Computed values

Mo (space group Im-3m), pair of substitutional silicon (replacing molybdenum) and interstitial hydrogen atoms, 108-site supercell, 2.89 Å apart, sharing 2 host neighbours, H beside 4 Mo by r²SCAN → d_min(H-Mo) 1.83 Å